SCAN predicts that Hf5N5SO [Cm] has a density of states within about 0.4 eV of the Fermi energy of 0.099 states/eV per atom. GFN1-xTB (tight binding) predicts that a neutral selenium vacancy defect (VSe) (site 2 of 4) in Ti3TaSe8 [P-3m1] (36-atom cell) (remark: doubtful: it relaxed to a cell whose proportions differ from the given one's by over 8%) has a density of states within about 0.4 eV of the Fermi energy of 1.025 states/eV per atom. DFT-r2SCAN predicts that VRu3Zr3Si2 [P-62m] has a density of states within about 0.4 eV of the Fermi energy of 0.556 states/eV per atom. DFT-PBEsol gives a boron-for-nitrogen substitution (BN) (next to 6 Zr) in Zr3HfN4 [Pm-3m] (1 in 16) a density of states within about 0.4 eV of the Fermi energy of 0.310 states/eV per atom. DFT-PBE gives Nb3As3IBr2 [Cm] a density of states within about 0.4 eV of the Fermi energy of 0.562 states/eV per atom. SCAN gives a neutral O interstitial in NbMoSe4 [P-6m2] (24-atom cell) a density of states within about 0.4 eV of the Fermi energy of 0.227 states/eV per atom. DFT-PBE predicts that ZrTa3C4 [Pm-3m] has a density of states within about 0.4 eV of the Fermi energy of 0.305 states/eV per atom, a highest zone-center phonon frequency of the computed cell of 646.9 cm-1 and an alloy formation enthalpy from the Fm-3m parent compounds TaC and ZrC of -7.342 meV/atom. DFT-r2SCAN predicts that WS2O [P4/mmm] has a density of states within about 0.4 eV of the Fermi energy of 0.284 states/eV per atom.